Computed values

When the aqueous cleavage of the Si-O bond of Si(OSiH3)3-OSiH3 (a cluster model of SiO2) by H2PO4⁻ (3 further explicit waters, etchant at 1 mol/L, associative path) is calculated with ωB97M-V/SMD//B3LYP-D4 (remark: this method missed its lab check), the Gibbs energy of the reactant complex relative to the separated reactants (25 °C) is 27.2 kJ/mol, the Gibbs energy of the first transition state relative to the separated reactants (Si-O forms, 25 °C) is 52.4 kJ/mol, the Gibbs energy of the intermediate relative to the separated reactants (adduct, 25 °C) is 34.7 kJ/mol, the Gibbs energy of the second transition state relative to the separated reactants (Si-O breaks and H transfer, 25 °C) is 59.7 kJ/mol and the Gibbs energy of the product complex relative to the separated reactants (25 °C) is 19.5 kJ/mol.

When an In atom (neighbours O at 2.05, 2.11, 2.12, 2.22 and 2.26 Å; nearest metal Zn at 3.01 Å; 2.66 Å from the defect) at interstitial H (charge +1; as a hydroxyl; nearest metals Ga at 2.6 Å, In at 2.7 Å, In at 2.8 Å, In at 2.9 Å and Zn at 3.3 Å) in In-Ga-Zn oxide (amorphous, 5:1:6 metal atomic ratio) is calculated with LAK on r2SCAN geometries (remark: such values missed their lab check, which had only other elements; a learned potential made the glass), the quadrupole coupling C_Q of ¹¹⁵In is -219 MHz and the field-gradient asymmetry η is 0.60.

We ran RPBE on rescaled r2SCAN geometries on Os<sub>2</sub>Al<sub>3</sub> (space group I4/mmm, No. 139) (remark: not checked against measurements) and found that its bulk ballistic conductance per area at 300 K (along [010]) is 0.537 ×10¹⁵ S/m².

We ran PBE0-D3(BJ)/SMD//B3LYP-D4 on the aqueous cleavage of the Si-O bond of SiF3-OSi(OH)3 (a cluster model of SiO2) by H2O2 (keeping its O-O bond) (3 further explicit waters, etchant at 1 mol/L, associative path) (remark: this method missed its lab check) and found that its Gibbs energy barrier at 25 °C (largest rise from the reactants or any minimum reached first) is 59.6 kJ/mol and its log10 of the Eyring rate per bond in s⁻¹ (25 °C, 1 mol/L of etchant) is 2.3.

We ran r2SCAN on HSE06 geometries on an Al–N defect pair (Al<sub>Hf</sub>–N<sub>O</sub>) in HfO<sub>2</sub> (space group Pca2<sub>1</sub>, No. 29) (charge +1, spin 1/2, on the O site with 3 Hf at a mean 2.10 Å, about C1 symmetry, nucleus: O with 1 Al at 1.93 Å and 2 Hf at 2.05 to 2.12 Å, 2.67 Å from the atom with the most spin) (remark: the electron may be partly the host's own; in a test radical the isotropic part was over 25% off the all-electron value) and found that its isotropic ¹⁷O hyperfine coupling a is -6.48 MHz and its axial ¹⁷O hyperfine coupling b (A∥ = a + 2b) is -3.58 MHz.

When the oxidative reaction of H<sub>2</sub>SO<sub>5</sub> with the Si–H bond of the silicon model cluster Si(SiH<sub>3</sub>)F<sub>2</sub>–H in aqueous medium (3 further explicit waters, etchant at 1 mol/L, its parts already together, multistep oxidation) is calculated with PBE0-D3(BJ)/SMD//B3LYP-D4 (remark: this method missed its lab check; the change with temperature is unreliable), the log10 of the Eyring rate per bond in s⁻¹ (80 °C, 1 mol/L of preassociated etchant) is -0.7 and the log10 of the Eyring rate per bond in s⁻¹ (130 °C, 1 mol/L of preassociated etchant) is -0.2.

When the O atom (of those within 4 Å) whose 1s level changes most at an O vacancy holding one H (charge +1) in amorphous In-Ga oxide (In:Ga = 1:1) is calculated with r2SCAN ΔSCF (remark: not checked against measurements; a learned potential made the glass; without the cell's charged background, about 0.2 eV higher per unit of positive charge; some sites aren't minima in HSE06; some sites include a lasting rearrangement of the glass), the core-level O 1s binding-energy shift (relative to its element's mean in the defect-free film, mean over the 3 sites where it's bonded to 3 In and 1 Ga) is 0.44 eV, the core-level O 1s binding-energy shift (relative to its element's mean in the defect-free film, mean over the 4 sites where it's bonded to 4 In) is 0.02 eV and the core-level O 1s binding-energy shift (relative to its element's mean in the defect-free film, mean over the 3 sites where it's bonded to 1 In and 2 Ga) is 0.05 eV.

We ran HSE06 on r2SCAN geometries on an O atom (bonded to 2 In and 1 Ga; 3.54 Å from the defect) at interstitial H (charge -1; as H on metal; nearest metals In at 1.9 Å, In at 2.0 Å, Ga at 3.2 Å, Ga at 3.2 Å and In at 3.5 Å) in a-In-Ga-O (cation ratio In:Ga = 1:2) (remark: such values missed their lab check; a learned potential made the glass; usually not the lowest form at this charge; includes a lasting rearrangement of the glass) and found that its quadrupole coupling C_Q of ¹⁷O is 5.31 MHz.

We ran RPBE//rev-vdW-DF2 on the reaction Ru(cyclo[CCHCHCHCHCH])(chd)* → Ru(chd)* + cyclo[CCHCHCHCHCH]* on Ru(0001) precovered with 7.5 CO per nm² (1.59 nm² cell, chd: 1,3-cyclohexadiene) (remark: an adsorbate's ring lies on the surface, and has nearly left its metal) and found that its activation barrier from the adsorbed reactant is 0.91 eV.

We ran PBEsol on r2SCAN geometries on Be incorporated on the Si sublattice in ZrSi<sub>2</sub> (space group Cmcm, No. 63) (the lowest of the inequivalent sites) (remark: not checked against measurements) and found that its solution energy (against bulk Be and bulk Si) is 0.21 eV.

We ran harmonic transition-state theory on rev-vdW-DF2 on the surface reaction SiBr<sub>3</sub>N(CH<sub>3</sub>)<sub>2</sub>* → N(CH<sub>3</sub>)<sub>2</sub>* + SiBr<sub>3</sub>* on tetragonal MoSi<sub>2</sub>(110) (Mo/Si termination) (remark: this method missed its lab check on barriers; an adsorbate has partly split; only an estimate, as no saddle converged) and found that its log10 of the forward rate constant in s⁻¹ (200 °C) is 3.0, its log10 of the forward rate constant in s⁻¹ (300 °C) is 4.8 and its log10 of the forward rate constant in s⁻¹ (400 °C) is 6.0.

We ran RPBE//rev-vdW-DF2 on CoH* + H* -> Co* + H<sub>2</sub>* on CoSi<sub>2</sub>(110) (Co/Si termination) (remark: this method puts whole depositions too far uphill) and found that its reaction energy (each species adsorbed separately) is -0.08 eV.

We ran GGA-PBEsol on Cu diffusion along the Σ5 (310)[001] symmetric tilt grain boundary in fcc Rh (remark: the same calculation in r2SCAN missed its lab check) and found that its migration barrier of the pair of substitutional Cu and a vacancy on Rh sites (along [001]) is 0.99 eV and its migration barrier of the pair of substitutional Cu and a vacancy on Rh sites (along [1-30]) is 1.01 eV.

We ran HISS + one-dimensional multiphonon theory with HSE06 coupling on a B–vacancy defect pair (B<sub>C</sub>–V<sub>Si</sub>) in 4H-SiC (on the hexagonal site of Si and the quasi-cubic site of C, net spin 1 μB at charge 0 and 2 μB at charge -1, in a metastable form at charge 0) (remark: the same atoms are lower as another defect; may be a broken-symmetry spin state; from an extrapolated curve; other routes probably dominate; such values missed their lab check badly, and real capture can be far faster) and found that its direct multiphonon capture cross-section at 300 K (hole capture at charge -1) is 1e-19 cm².

We ran ωB97M-V/SMD//B3LYP-D4 on the second transition-state structure of F⁻-induced Si-N bond rupture in aqueous Si(OH)<sub>3</sub>-NH<sub>2</sub> (Si₃N₄ cluster) (6 further explicit waters, etchant at 1 mol/L, associative path; at this point: Si-N breaks) and found that its Si-N Wiberg bond order (bond to the leaving group) is 0.25, its intrinsic atomic orbital charge on the central Si is 1.87 e and its intrinsic atomic orbital charge on the leaving N is -0.80 e.

We ran r²SCAN on substitutional K on the Ti site in amorphous Ti<sub>35</sub>Al<sub>15</sub>N<sub>50</sub> (mean over sites) (remark: a learned potential made the glass) and found that its Bader charge of K is 0.69 e, its Bader volume of K is 14.6 Å³, its magnetic moment of K is 0 μB and its distance from K to its nearest atom is 2.38 Å.

When an extra Fe atom in hydrogenated amorphous silicon carbonitride (SiCN:H) with 39% H (charge -1, Fermi level at mid-gap, mean over cells' lowest sites) is calculated with HSE06 on r2SCAN geometries (remark: not checked against measurements; the glass is a bond-switching model), the solution energy (against a free Fe atom) is -0.97 eV.

We ran r²SCAN on cleavage through a sheet of Ca on Ir sites in the (111) plane of Ir (space group Fm-3m, No. 225) (3.91 Ca per nm² or 1 per 4 primitive cells of the plane, neutral cell, cut between atomic planes 2.22 Å apart) and found that its rigid separation energy (at a rigid opening of 0.25 Å) is 0.472 J/m², its rigid separation energy (at a rigid opening of 0.45 Å) is 1.175 J/m², its rigid separation energy (at a rigid opening of 0.65 Å) is 1.901 J/m², its rigid separation energy (at a rigid opening of 0.9 Å) is 2.692 J/m², its rigid separation energy (at a rigid opening of 1.4 Å) is 3.750 J/m² and its rigid separation energy (at a rigid opening of 2.2 Å) is 4.458 J/m².

We ran ωB97X-D3(BJ) on the Ti(OH)<sub>3</sub>I + H<sub>2</sub>O → Ti(OH)<sub>4</sub> + HI TS (protolysis, gas phase) (singlet path) and found that its magnitude of the imaginary frequency is 523 cm-1 and its total Hirshfeld charge on the first reactant's atoms is -0.01 e.

When an In atom (bonded to 5 O and 1 H; to 6 O without the defect; 1.98 Å from the defect) at an O vacancy holding one H (charge +1; as H on metal; the missing O was bonded to 3 In and 1 Zn; nearest metals In at 2.0 Å, In at 2.1 Å, Zn at 2.5 Å, In at 2.6 Å and Zn at 3.2 Å) in In-Ga-Zn oxide (amorphous, 2:1:3 metal atomic ratio) is calculated with r²SCAN (remark: not checked against measurements; a learned potential made the glass; without the cell's charged background, about 0.2 eV higher per unit of positive charge; with the core hole its sign may differ), the initial-state In 1s binding-energy shift (relative to its element's mean in the defect-free film) is 0.36 eV and the initial-state In 1s binding-energy shift (relative to the same atom without the defect) is 0.23 eV.

When the reaction AsH3(g) + CH3* → AsH2* + CH4(g) (exchange with a surface group; the molecule's H atom bonds to the surface group's C atom, and the rest of the molecule stays on the surface) at a surface Ga atom on otherwise bare GaP(110) surface (a neighbouring P bears H, 1.25 nm² cell) is calculated with r2SCAN+rVV10, the zero-point correction to the activation barrier (from the adsorbed state) is -0.07 eV, the zero-point correction to the transition-state energy (relative to the separated reactants) is -0.01 eV, the zero-point correction to the adsorption energy before reaction is 0.06 eV and the zero-point correction to the reaction energy (from the separated reactants to the separated products) is 0.07 eV.

When silicon–oxygen bond rupture by F⁻ in water for the SiF<sub>3</sub>–OGa(OH)<sub>2</sub>(H<sub>2</sub>O) cluster representing gallium silicate (3 further explicit waters, etchant at 1 mol/L, associative path) is calculated with B3LYP-D4/C-PCM (remark: this method missed its lab check; the metal has fewer neighbors than in many solids, so may react far more easily than its film; the metal may hold too few waters; forms with a further bridge, which can be much lower, were left out), the Gibbs energy rise at 25 °C (between the two points that set ωB97M-V's barrier) is 26.0 kJ/mol.

When Bi incorporated on the S sublattice in 1T-HfS<sub>2</sub> (space group P-3m1, No. 164) is calculated with HSE (remark: spin-orbit coupling matters here, and is left out; not checked against measurements), the transition level above valence band (+3/+1) is 0.94 eV and the transition level below conduction band (+3/+1) is 0.93 eV.

We ran ωB97M-V//r2SCAN+rVV10 with a CCSD(T) cluster correction on the etch step (*Si)2(*SiH)Si(OH) + HF(g) + HF(g) → (*Si)2(*SiH)SiF + HF(g) + H2O(g) (HF replacing OH, with a second HF as the proton's relay) on Si(100)-(2×1), with one OH and one H on each dimer, and every OH on the same side of the row (1.18 nm² cell) (remark: not checked against measurements; the surface is metastable, as it has a lower form) and found that its co-adsorption energy of both molecules before reaction (negative if bound) is -1.28 eV.

We ran HSE on an Y–Zr defect pair (Y<sub>Al</sub>–Zr<sub>Al</sub>) in 2H-AlN (charge -1, spin 1, about Cs symmetry, nucleus: Al with 4 N at 1.88 to 1.90 Å, 5.41 Å from the atom with the most spin, mean of 2 alike) (remark: sensitive to the k-mesh; the isotropic part lacks core polarization) and found that its isotropic ²⁷Al hyperfine coupling a is 3.44 MHz and its axial ²⁷Al hyperfine coupling b (A∥ = a + 2b) is 0.27 MHz.

When SiHCl<sub>3</sub> on the GaN(0001) surface with 3/4 ML OH and 1/4 ML H<sub>2</sub>O on the top Ga atoms (coverage 0.95 per nm², intact) is calculated with r2SCAN+rVV10 (remark: the slab has an unscreened polarization field; the surface is metastable, as it has a lower form; at best metastable, as a reacted form is lower in r2SCAN+rVV10), the deformation energy of the surface is 0.01 eV, the deformation energy of the adsorbate is 0.01 eV, the interaction energy of the deformed adsorbate and surface is -0.42 eV, the nonlocal dispersion term of the adsorption energy is -0.25 eV, the zero-point energy change on adsorption is 0.01 eV and the highest harmonic wavenumber of the adsorbate is 2330 cm-1.

When zinc-doped InAlP<sub>2</sub> (P-4m2) containing 6.8×10²⁰ cm⁻³ of substitutional Zn_Al (6.25% of that sublattice) (ordered alloy, periodic array of neutral dopants, at the undoped r2SCAN lattice, no spin-orbit coupling) is calculated with r²SCAN (remark: the same calculation in HSE06 missed its lab check), the optical effective mass (undoped host with as many holes in rigid bands) is 0.661 m_e and the unscreened plasma energy (undoped host with as many holes in rigid bands) is 1.19 eV.

We ran ωB97M-V/C-PCM//B3LYP-D4 on the aqueous cleavage of the Zr-O bond of Zr(OH)3-OZr(OH)3 (a cluster model of ZrO2) by water (4 further explicit waters, in pure water, hydrolysis) (remark: this method missed its lab check; includes the metal's uptake of water; the metal may hold too few waters; forms with a further bridge, which can be much lower, were left out) and found that its Gibbs energy of the reactant complex relative to the separated reactants (25 °C) is -136.4 kJ/mol, its Gibbs energy of the transition state relative to the separated reactants (Zr-O breaks, 25 °C) is -77.4 kJ/mol and its Gibbs energy of the product complex relative to the separated reactants (25 °C) is -111.7 kJ/mol.

When one Ne atom in a-La<sub>2</sub>Si<sub>2</sub>O<sub>7</sub> is calculated with transition-state theory on r2SCAN on r2SCAN+rVV10 geometries (remark: not checked against measurements; a learned potential made the glass; uncertain by an order of magnitude or more; a real film may be far more permeable; in some cells the energy may include a settling of the glass, or the top is approximate, as no saddle converged, or the gas only turns or shifts at the saddle), the log10 of the permeability in mol/(m s Pa) (dilute gas, 25 °C, median over 5 cells) is -39.5, the log10 of the permeability in mol/(m s Pa) (dilute gas, 200 °C, median over 5 cells) is -30.0, the log10 of the permeability in mol/(m s Pa) (dilute gas, 400 °C, median over 5 cells) is -25.1 and the log10 of the permeability in mol/(m s Pa) (dilute gas, 900 °C, median over 5 cells) is -20.3.

We ran GGA-PBEsol on Hf-substituted perovskite SrZrO<sub>3</sub> (4 Hf on Zr sites per 8 formula units) (one quasi-random cell, stress-free, space group P-1, pseudocubic axes a ≤ b ≤ c, single domain at 0 K and fixed strain) (remark: not checked against measurements) and found that its permittivity between fields of ±1 MV/cm (along a) is 35.2, its polarization induced by 1 MV/cm (along a) is 3.03 μC/cm² and its energy density stored at 1 MV/cm (along a) is 1.51 J/cm³.

We ran GGA-PBEsol on a-Co<sub>2</sub>Si (melt-quenched, begun with parallel moments) (remark: a learned potential made the glass) and found that its density is 7.60 g/cm³ and its volume change from the Pnma crystal with as many atoms (uncertain by 0.5 points or more) is 4.0 %.

We ran rev-vdW-DF2//r2SCAN+rVV10 on the reaction Si2H6(g) + Cl* → SiH3* + SiH3Cl(g) (exchange with a surface group; the two bonds swap partners) at a surface Sn atom next to Ge on Cl-covered Ge(001)-2×1 (2.56 nm² cell) (remark: not checked against measurements) and found that its activation barrier (from the adsorbed state) is 1.80 eV, its transition-state energy (relative to the separated reactants) is 1.52 eV, its reverse barrier (from the adsorbed products) is 2.21 eV and its overall barrier (largest rise from any state to a later one, desorption included) is 1.80 eV.